Task: estimate the PBEsol (partly with r2SCAN force constants) + T-matrix and Boltzmann transport result for substitutional Mn on the Si site in zinc-blende GeSi (ordered structure, neutral charge state, 3 unpaired electrons, defect concentration 1×10²⁰ cm⁻³) (remark: the same calculation in r2SCAN missed its lab check; leaves out scattering by the defect's spin or reorientation; rough, as its electronic state depends on the k-points; the real, disordered material conducts heat much less well).
Answer: lattice thermal conductivity κ_L at room temperature in the mass-only approximation for defect scattering 94.4 W/m·K and κ_L (300 K, defect IFC perturbation only) 26.1 W/m·K

Task: estimate the r²SCAN result for a H interstitial neighboring substitutional C on the O site in m-HfO₂ (charge +3, at a 3-fold site of O, C1 symmetry, local vibrational mode: the 2nd highest of 5, a bend or wag of H across its bond to C).
Answer: ¹²C→¹³C isotope shift of the harmonic frequency for the defect's C atom -1.7 cm⁻¹ and change in harmonic vibrational frequency on ¹⁸O labelling of one ¹⁶O lying 1.43 Å from the C of the defect -2.7 cm⁻¹

Q: What does r²SCAN give for an O atom (bonded to 1 In, 1 Ga and 1 Zn; 3.98 Å from the defect) at an O vacancy (charge +2; the missing O was bonded to 2 In and 2 Zn; nearest metals Zn at 1.8 Å, Zn at 2.1 Å, In at 2.3 Å, In at 2.7 Å and Ga at 3.3 Å) in a-InGaZnO (In:Ga:Zn = 2:1:1) (remark: such values missed their lab check; a learned potential made the glass; includes a lasting rearrangement of the glass)?
A: The ¹⁷O NMR quadrupolar coupling parameter C_Q is 4.21 MHz and the electric field gradient asymmetry parameter is 0.68.

Task: estimate the HISS result for a C interstitial in wurtzite AlN [P6₃mc, No. 186] (spin-polarized, total moment 0 μB at charge state +2 and 1 μB at charge state +1, not the lowest-energy structure but a metastable one at charge state +2).
Answer: mass-weighted displacement ΔQ between charge states +2 and +1 3.62 amu^½ Å and largest atomic displacement between the +2 and +1 charge states 0.58 Å

Task: estimate the DD-RSH-CAM result for Y on Mg's site in rutile MgF2 [P42/mnm].
Answer: Y–F nearest-neighbour bond length for charge +1 2.13 Å, Y dopant offset from the lattice site at q = +1 0.01 Å, Y–F nearest-neighbour bond length for charge 0 2.16 Å, Y dopant offset from the lattice site at q = 0 0.00 Å, Y–F nearest-neighbour bond length for charge -1 2.15 Å and Y dopant offset from the lattice site at q = -1 0.38 Å

Q: What does ωB97M-V//ωB97X-D3(BJ) give for the gas-phase dissociative ionization e⁻ + Mo(EtCp)H2 → MoH2 + EtCp⁺ + 2 e⁻ (remark: not checked against measurements; a ground state's spin is unsure)?
A: The thermochemical threshold at 0 K is 11.42 eV.

Q: What does r2SCAN+rVV10 give for the reaction Co* + 2 Cl* + en(g) → Co vacancy + CoCl2(en)(g) (en = ethylenediamine) at a top Co atom (originally bonded to 5 Cl) on CoCl2(10-14) (1.49 nm² cell) (remark: not checked against measurements)?
A: The overall ΔE per removed atom is 0.66 eV.

Task: estimate the r²SCAN result for an O atom (bonded to 3 Ga; 3.96 Å from the defect) (the higher in coupling of 2 such) at an O vacancy (charge +2; the missing O was bonded to 3 Ga; nearest metals Ga at 1.7 Å, Ga at 2.0 Å, Ga at 2.0 Å, Ga at 3.0 Å and Ga at 3.5 Å) in non-crystalline Ga₂O₃ (remark: such values missed their lab check; a learned potential made the glass; includes a lasting rearrangement of the glass).
Answer: ¹⁷O NMR quadrupolar coupling parameter C_Q 7.42 MHz and electric field gradient asymmetry parameter 0.31